Computed values

ZnGa2Po3Te (space group #8) by PBEsol → alloy formation enthalpy from the Fmm2 parent compounds ZnGa2Po4 and ZnGa2Te4 1.041 meV atom⁻¹